Calculated properties

Calculations on the neutral sulfur vacancy in AgPd2S3 (No. 164) (simulation box of 36 atoms) with r²SCAN yield a mean outward shift of the defect site's first shell of neighbours of -0.659 Å and a largest shift of a host atom of 2.376 Å. Calculations on Al4Si2SeS (I-4) with GGA-PBEsol yield an electron effective mass of 0.38 electron masses.